First-principles data

Formula & Symmetry & System & Method & Remark & Result \\
\hline
Ti$_{12}$Al$_6$CN$_5$ & #162 & - & vdW-DF-cx & - & density of states within about 0.4 eV of the Fermi level 0.445 states/eV per atom \\
TaW$_3$S$_5$Se$_3$ & #156 & $\mathrm{Mo_{W}}$ (site 1 of 3), 1 of 9 replaced & rVV10 & - & density of states within about 0.4 eV of the Fermi level 0.203 states/eV per atom \\
Ca$_4$MgAu & #216 & $\mathrm{Ag_{Mg}}$, 1 of 4 replaced & HSE12 & - & density of states within about 0.4 eV of the Fermi level 0.640 states/eV per atom \\
Mg$_2$Ga$_5$ & #139 & - & optPBE-vdW & - & density of states within about 0.4 eV of the Fermi level 0.273 states/eV per atom \\
RuPt2O6 & P-31m & - & r²SCAN+rVV10 & - & density of states within about 0.4 eV of the Fermi level 0.302 states/eV per atom; spin polarisation near the Fermi level -90.85 %; largest spin moment on one atom 1.224 μB \\
HfNi2ZnAl4 & I4/mmm & W substituting for Hf, 1 in 4 & rVV10 & - & density of states within about 0.4 eV of the Fermi level 0.327 states/eV per atom \\
fluorite-type PtAl2 & Fm-3m & Bi substituting for Al, 1 in 16 & hybrid DFT (HSE06) & - & density of states within about 0.4 eV of the Fermi level 0.337 states/eV per atom \\
A15 Ta$_3$Pt & - & $\mathrm{V_{Pt}}^{0}$, 32-atom simulation cell & r²SCAN+D3(BJ)-ATM & - & density of states within about 0.4 eV of the Fermi level 0.884 states/eV per atom \\
AlSbSe$_4$ & #12 & $\mathrm{Se_{i}}^{0}$, 36-atom simulation cell & DFT-LDA & - & density of states within about 0.4 eV of the Fermi level 0.406 states/eV per atom \\
BaBi4O6Cl2 & I4/mmm & Br substituting for Cl, 1 in 4 & HSE03 & - & density of states within about 0.4 eV of the Fermi level 0.091 states/eV per atom \\
W$_2$NiB$_2$ & #71 & $\mathrm{C_{B}}$, 1 of 14 replaced & SOGGA11 & - & density of states within about 0.4 eV of the Fermi level 0.324 states/eV per atom \\
Sc$_6$ZnSb$_2$ & #189 & $\mathrm{Zn_{Sb}}^{0}$, 27-atom simulation cell & hybrid DFT (HSE06) & - & density of states within about 0.4 eV of the Fermi level 0.840 states/eV per atom \\
SrAgO$_2$ & #123 & $\mathrm{H_{i}}^{0}$, 32-atom simulation cell & r²SCAN+D3(BJ)-ATM & - & density of states within about 0.4 eV of the Fermi level 0.120 states/eV per atom \\
Mn$_3$TeO$_8$ & #12 & $\mathrm{V_{O}}^{0}$ (site 2 of 3), 36-atom simulation cell & DFT (r2SCAN) & not the ground state & density of states within about 0.4 eV of the Fermi level 0.152 states/eV per atom; spin polarisation near the Fermi level 97.92 %; net spin moment of the cell 33 μB; largest spin moment on one atom 3.502 μB \\
Sn$_2$SiGe$_2$ & #8 & $\mathrm{P_{Ge}}$ (next to 1 Ge, 1 Si and 2 Sn), 12.5% P doping & DFT (PBEsol) & - & density of states within about 0.4 eV of the Fermi level 0.245 states/eV per atom \\
Al$_2$AsSb & #8 & - & DFT (PBEsol) & - & density of states within about 0.4 eV of the Fermi level 0.325 states/eV per atom \\
AlB2-type niobium diboride & - & $\mathrm{La_{Nb}}$, 1 of 8 replaced & DFT (PBEsol) & - & density of states within about 0.4 eV of the Fermi level 0.339 states/eV per atom \\
Ca$_3$La$_3$Sn$_4$ & #38 & $\mathrm{Y_{La}}$ (site 1 of 2), 1 of 9 replaced & BEEF-vdW & - & density of states within about 0.4 eV of the Fermi level 0.658 states/eV per atom \\
Pt$_3$NiCuAl$_3$ & #146 & $\mathrm{Pt_{Ni}}^{0}$, 32-atom simulation cell & DFT (PBEsol) & - & density of states within about 0.4 eV of the Fermi level 0.411 states/eV per atom \\
A15 V$_3$Sb & #223 & $\mathrm{Sn_{Sb}}$, 1 of 8 replaced & MS0 & - & density of states within about 0.4 eV of the Fermi level 0.727 states/eV per atom \\
Cu$_4$Zn$_3$ & #148 & $\mathrm{Cd_{Zn}}$, 1 of 12 replaced & BEEF-vdW & - & density of states within about 0.4 eV of the Fermi level 0.270 states/eV per atom \\
HfZrTaSe$_6$ & #156 & - & HSE12 & - & density of states within about 0.4 eV of the Fermi level 0.205 states/eV per atom \\
Cu$_2$PSe$_4$ & #121 & - & PBEsol+D3(BJ) & - & density of states within about 0.4 eV of the Fermi level 0.647 states/eV per atom \\
Cr$_3$Ni & #223 & $\mathrm{Au_{Ni}}$, 1 of 8 replaced & optB88-vdW & - & density of states within about 0.4 eV of the Fermi level 1.380 states/eV per atom \\